First-principles data

Calculations on a V_Ge^0 center (site 1 of 4) in Ge3C2 [I-4m2, No. 119] (50-site supercell) with r2SCAN+SOC yield an electronic DOS in a window of about ±0.4 eV centered on the Fermi energy of 0.168 states/eV per atom. Calculations on a F_Cl center (2-fold site) in H8CdCuO4Cl4 [P-1, No. 2] (1 in every 12 substituted) with PBEsol yield an energy of substitution of -1.3 eV. Calculations on Pt5V4Ti [P4/mmm, No. 123] with PBEsol yield an electronic DOS in a window of about ±0.2 eV centered on the Fermi energy of 0.748 states/eV per atom. With r2SCAN, we obtain for a Mn_Si center (site 1 of 7) in 21R-carborundum (dopant: Mn, 14.3%) a net μ_spin per cell of 2.951 μ_B and a largest local spin magnetic moment μ_spin of 2.751 μ_B. Calculations on AlCu2Pt [C2/m, No. 12] with r2SCAN yield a minimum nearest-neighbour distance of 2.553 Å. With HSE06, we obtain for the Pd2LaMg2 (100) surface [I4/mmm, No. 139] (6.2 Å thick film) (remark: doubtful: it includes the strain energy of another functional's geometry) a surface energy per unit area of 1.0 J/m^2. Calculations on ordered Ga0.75Al0.25P0.625Sb0.375 [R3m, No. 160] with r2SCAN yield a cell parameter a of 4.042 Å and a lattice parameter c of 79.58 Å. Calculations on a v_Si^0 center (next to 3 Co and 6 V) in CoVSi [P-62m, No. 189] (27-atom supercell, referenced to the pure elements) with PET-OMat-S (machine-learned potential) yield a formation enthalpy of 3.3 eV. With r2SCAN, we obtain for the (110) surface of Ag2Cu7 [Immm] (8.4 Å film) a workfunction of 4.6 eV. With PBEsol, we obtain for a neutral O vacancy (site 2 of 4) in Ba2In2O5 [Pmm2] (36-atom cell, from the pure elements) a formation enthalpy of 3.3 eV. Calculations on P substituting for S (site 2 of 7) in Ag4CdGe2S7 [Cc] (1 in 14) with HSE06 yield a calculated maximum gap around the Fermi energy of 0.958 eV, a calculated energy of the lowest unoccupied state relative to the highest occupied state of 0.958 eV, a net μ_spin per cell of 1 μ_B and a largest local spin magnetic moment μ_spin of 0.329 μ_B. With r2SCAN, we obtain for a H_i^0 center in ZrMg3 [P4/mmm, No. 123] (32-site supercell) an electronic DOS in a window of about ±0.4 eV centered on the Fermi energy of 0.509 states/eV per atom. With HSE06, we obtain for a V_Sn^0 center (site 2 of 3) in Sn3Pb3SSe5 [P3m1, No. 156] (36-atom supercell, referenced to the pure elements) (remark: doubtful: it includes the strain energy of another functional's geometry) a formation enthalpy of 1.0 eV. Calculations on a (101) slab of WGe2 (tungsten digermanide) [I4/mmm, No. 139] (15.3 Å thick film) with r2SCAN+SOC yield an electronic DOS in a window of about ±0.2 eV centered on the Fermi energy of 0.376 states/eV per atom. Calculations on a Sn_Al center (site 1 of 2) in ZrHf2Al4C6 [R-3m, No. 166] (1 in every 16 substituted) with PBEsol yield an energy of substitution of 2.0 eV. With PBEsol, we obtain for ordered ScAs0.5Sb0.5 [P4/mmm, No. 123] an electronic DOS in a window of about ±0.4 eV centered on the Fermi energy of 0.178 states/eV per atom.